Crystal & Functional & Enthalpy of formation [eV/atom] & measured \\
\hline
alpha-zinc silicate & vdW-DF3-opt2 & -2.17 & formation enthalpy -1636.7 kJ/mol (298 K) \\